{"formula": "Sn3Fe2Mn", "sg": "Cmmm, orthorhombic", "xc": "r2SCAN", "reflectivity (450 nm) [%]": 45, "reflectivity (550 nm) [%]": 54, "reflectivity (633 nm) [%]": 54, "reflectivity (650 nm) [%]": 54}
{"formula": "TaYC2", "sg": "Pnma, orthorhombic", "xc": "r2SCAN", "reflectivity (450 nm) [%]": 39, "reflectivity (550 nm) [%]": 44, "reflectivity (633 nm) [%]": 45, "reflectivity (650 nm) [%]": 44}